Calculations on KFeSe2 (space group C2/c) (+1.5% biaxial strain in the (001) plane, other dimensions held) with DFT (PBEsol) yield a total magnetic moment per atom of 0.0 μB/atom. Calculations on the neodymium nickel silicide NdNi4Si (space group Cmmm) with DFT (r2SCAN) yield a total magnetic moment per atom of 0.5 μB/atom. With DFT (r2SCAN), we obtain for intermetallic Mn3Fe2Co2 (space group Fmmm) a total magnetic moment per atom of 2.9 μB/atom. With DFT (PBEsol), we obtain for intermetallic MnAg2Sn (space group Fm-3m) (using the MnPd2Sn cell parameters) a total magnetic moment per atom of 1.0 μB/atom.